Simulation summary

Within r2SCAN, Zr4Zn3AgIn4 (Imm2) (remark: doubtful: the cell and its end members may not have kept one structure) is found to have an energy of mixing from ZrAgIn and ZrZnIn in the P63/mmc structure of -0.365 meV/atom.